Within r2SCAN+rVV10, the Ga₂S₃ analogue of monolayer α-In₂Se₃ (at -1% biaxial strain, in a form that is polar, but stacked as AbBaC, on the polar form's lattice) (remark: not checked against measurements) is found to have an energy relative to the polar phase of 6.75 meV per 5-atom cell.
Within DFT (LDA), the In₂S₃ analogue of monolayer α-In₂Se₃ (at +2% biaxial strain, in a form with sixfold metals and the middle anion moved along a lattice vector, on the polar form's lattice) (remark: not checked against measurements) is found to have an energy relative to the polar phase of 7.28 meV per 5-atom cell.